DFT results

Q: What does PET-OMat-S (machine-learned potential) give for an antimony-on-selenium substitution (Sb_Se) in BaNiSe2 (space group R-3m, #166) (substituted fraction x = 1/16)?
A: The substitutional energy is 0.92 eV.